Simulation summary

Compound; System; Method; Bond length from Ti to the ligand's carboxyl O [Å]; Bond length from Ti to oxo [Å]; Shortest bond length from Ti to water [Å]; Longest bond length from Ti to water [Å]
aqueous-phase [TiO(C4H6O6)(H2O)4]2+; "distorted octahedral, singlet, ligand bound by 1 carboxyl O, protonated at alcohol O ×2 and carboxyl O ×2; ligand, in any protonation state: L-tartrate"; B3LYP-D4/C-PCM with no outer waters; 2.424; 1.611; 2.045; 2.090